First-principles data

PBE+U gives BiMn3O6 [P63mc] a cell length a of 7.010 Å and a unit-cell parameter c of 5.895 Å.